* hexagonal boron nitride, V_N-H_i pair, at the measured lattice, charge +1, spin 1/2, about Cs symmetry, nucleus: B with 2 N at 1.39 to 1.40 Å, with the most spin, mean of 2 alike: PBEsol on HSE06 geometries (remark: this charge is never the stable one) ¹¹B Fermi contact term A_iso 144 MHz, dipolar hyperfine coupling T of ¹¹B (A∥ = a_iso + 2T) 16.5 MHz, boron-11 quadrupole coupling constant (QCC) -3.85 MHz, Voronoi spin population of the atom 0.289 electrons